First-principles data

## zinc-blende-type AlN alloyed with Cr at a cation fraction of 33.3%, fully relaxed Al32Cr16N48 supercell, one special quasi-random structure
HSE06 on r2SCAN+rVV10 geometries results
remark: not checked against measurements; a structure has almost no gap, so the k-mesh may be too coarse; an electronic state is unsure
energy relative to the wurtzite phase: 26.1 meV per formula unit

## In-Ga-Zn oxide (amorphous, 2:1:2 metal atomic ratio), Zn atom (bonded to 4 O; 3.98 Å from the defect) at an O vacancy holding one H (charge +1; as H on metal; the missing O was bonded to 1 In, 1 Ga and 1 Zn; nearest metals Ga at 1.6 Å, Zn at 2.0 Å, In at 2.4 Å, Zn at 3.5 Å and Zn at 3.7 Å)
r2SCAN results
remark: such values missed their lab check; a learned potential made the glass
zinc-67 quadrupolar coupling C_Q: -22.1 MHz
asymmetry parameter η of the electric field gradient tensor: 0.37

## single Ni atom on freestanding 1H-phase WSe2 monolayer with both Se atoms removed from each of two neighbouring columns
HSE06+rVV10 on r2SCAN+rVV10 geometries results
remark: the same calculation in r2SCAN+rVV10 missed its lab check
binding energy at the global-minimum site with respect to the free atom, positive if bound: 3.47 eV
ETS (through-sheet penetration, free atom = 0): -2.32 eV
energy of the most strongly bound site measured from the adatom state on the pristine sheet: -1.68 eV
energy relative to an adatom on the pristine sheet at the transition state for passing through: -0.53 eV

## gas-phase reaction ZnMe(NEtMe) → ZnMe + NEtMe
PBE0-D3(BJ) results
remark: not checked against measurements
bond dissociation enthalpy at 298 K: 277.6 kJ/mol
ΔS_rxn at 298 K and 1 bar: 164 J/(mol K)

## CH3C(CH3)N* → CH3C(CH2)N* + H* on the Si-terminated CoSi2(111) surface
r2SCAN+rVV10//rev-vdW-DF2 results
remark: not checked against measurements
reaction energy relative to isolated adsorbed species, without coadsorbate interactions: -0.17 eV

## Ti3AlC(001)/m-HfO2(001)/Ti3AlC(001) stack, O atom (bonded to 3 Hf at 1.99 to 2.12 Å; 3.0 Å from the defect's centre; 4.3 Å into the monoclinic HfO2(001) from the electrode's outer plane) at Al on Hf's site (2.8 Å into the monoclinic HfO2(001) from the electrode's outer plane) in a stack
PBEsol ΔSCF on r2SCAN geometries results
remark: atoms' shifts narrowly missed their lab check; one small model of the interface; the stack's own moments are left out; the oxide's binding energies are probably too high
O 1s BE (vs. EF, calibrated to one measured line): 531.33 eV

## interstitial F in amorphous In-Ga-Zn-O with an In:Ga:Zn atomic ratio of 4:1:1, fluoride site in the -1 state, F bound to 2 In (2.20, 2.26 Å), EF at the CB edge, ref. ½F2
DD-PBE0 results
remark: a learned potential made the glass; not checked against measurements; one site in one model; includes a lasting rearrangement of the glass
charged-state formation energy (q = -1): -3.21 eV

## Cl_i in a-Ga-Zn-O (Ga:Zn = 2:1), where the charge -1 state is a chloride ion with Cl bound to one Zn at 2.32 Å and another at 2.73 Å, Fermi energy at the conduction band edge, relative to half a Cl2 molecule
r2SCAN results
remark: a learned potential made the glass; not checked against measurements; one site in one model
charged-state formation energy (q = -1): -1.56 eV